First-principles data

compound & system & method & remark & result \\
\hline
a-Si3N4 with 4.3 NH2/nm² and 4.3 NH/nm² & reaction [C2H3O2]* + HfCp(OMe)3 → OMe* + [C2H3O2]Hf(C5H5)(OMe)2 (HfCp(OMe)3 = (cyclopentadienyl)trimethoxohafnium) at a full inhibitor layer of acetic acid (bound by AcOH + NH2* → C2H3O2* + NH3; 4.3 per nm²), less one molecule per cell,, 1.16 nm² periodic slab model & optB88-vdW//r²SCAN+rVV10 & not checked against measurements; its edge-sharing tetrahedra may be unusually reactive; one patch of a glass that a learned potential made; the slab has a lower form & ΔE_TS (vs. separated reactants) 0.50 eV; barrier height measured from the adsorbed state 1.73 eV; energy change of reaction from isolated reactants to adsorbed products -1.20 eV; ΔE_r for non-interacting reactants going to non-interacting products -0.23 eV \\
non-crystalline HfO2 & reaction Hf-O + NH3 → Hf-NH2 + H-O of one molecule with one Hf-O bond, one bond chosen as representative, 2.04 Å long, coordination 6 O at the attacked Hf and 3 Hf at the leaving O, angles to the bond at that O 103° and 140° & r²SCAN+rVV10 & barely checked against measurements; a learned potential made the glass; other bonds change too; probably about 0.2 eV too low, to judge by coupled cluster on molecules; the search is unsure in glasses with a metal; the attacked bond doesn't fully break; counted from a lower form of the glass & E_TS (vs. free gas + empty glass) 2.69 eV \\
clean W(110) surface & reaction MoF6 → MoF5* + F* at a full inhibitor layer of pyridine (bound by pyridine → C5H4N* + ½ H2; 4.7 per nm²), 1.48 nm² periodic slab model & optB88-vdW//r²SCAN+rVV10 & not checked against measurements; from a constrained structure, not a true saddle; other bonds change too; the inhibitors move aside, over an unknown barrier; the top may be a constrained point on the way into the layer & ΔE_TS (vs. separated reactants) -0.56 eV; transition-state destabilization by the inhibitor (positive if raised), inhibited minus uninhibited surface at their respective best sites 2.15 eV \\
bare Ru(0001) & reaction [C2H2N3]H* + Ru(EtCp)2 → [C2H2N3]Ru(EtCp)* + EtCpH (Ru(EtCp)2 = bis(ethylcyclopentadienyl)ruthenium) at a full inhibitor layer of 1,2,4-triazole (bound by triazole → C2H3N3*; 3.8 per nm²), 1.57 nm² cell & rev-vdW-DF2//r²SCAN+rVV10 & not checked against measurements & ΔE_TS (vs. separated reactants) 1.86 eV; barrier height measured from the adsorbed state 2.57 eV; energy change of reaction from isolated reactants to adsorbed products 1.66 eV; ΔE_r for non-interacting reactants going to non-interacting products 2.91 eV \\
bare Pt(111) & reaction Mo(cht)(CO)3 → C10H7MoO3* + H* (by C-H scission; Mo(cht)(CO)3 = tricarbonyl(cycloheptatriene)molybdenum), 1.07 nm² cell & RPBE//r²SCAN+rVV10 & r2SCAN+rVV10 missed its lab check on barriers; crowded by its periodic images; its electronic state is in doubt & ΔE_TS (vs. separated reactants) 0.60 eV \\
hydrogenated amorphous silicon carbonitride (a-SiCN:H, 39 at.% H, Si36N22C28H54 cell) & reaction Si-CH3 + HCl → Si-Cl + CH4 of one molecule with one Si-CH3 bond, for one representative 1.86 Å Si–C bond, attacked Si coordinated by 2 N and 2 C, leaving C by 3 H and 1 Si, at 110°, 110° and 113° to the breaking bond & PBE0-D3(BJ) on r²SCAN+rVV10 geometries & barely checked against measurements; the glass is a bond-switching model; probably about 0.2 eV too low, to judge by coupled cluster on molecules; the highest of 2 saddles; a higher saddle may lie on the way & E_TS (vs. free gas + empty glass) 1.25 eV; activation energy relative to the molecule's lowest-energy state next to the bond 1.49 eV \\
a-Al2O3 (7.2 OH/nm²) & reaction MoCl5 → MoCl4* + Cl* at a full inhibitor layer of hexafluoroacetylacetone (enol) (bound by Hhfac + OH* → C5HO2F6* + H2O; 2.7 per nm²), less one molecule per cell,, 1.11 nm² periodic slab model & HSE06-D3(BJ)//r²SCAN+rVV10 & not checked against measurements; one patch of a glass that a learned potential made; the slab has a lower form & ΔE_TS (vs. separated reactants) -0.36 eV; barrier height measured from the adsorbed state 0.48 eV; transition-state destabilization by the inhibitor (positive if raised), inhibited minus uninhibited surface at their respective best sites 1.60 eV \\
bare C54-TiSi2(001) slab & reaction [C4H9S]* + Hf(NMe2)4 → NMe2* + [C4H9S]Hf(NMe2)3 (Hf(NMe2)4 = tetrakis(dimethylamido)hafnium) at a full inhibitor layer of butanethiol (bound by BuSH → C4H9S* + H*; 5.1 per nm²), less one molecule per cell,, 1.57 nm² periodic slab model & rev-vdW-DF2//r²SCAN+rVV10 & not checked against measurements; from a constrained structure, not a true saddle; the slab has a lower form; the true top may be higher & ΔE_TS (vs. separated reactants) 1.73 eV; barrier height measured from the adsorbed state 2.30 eV \\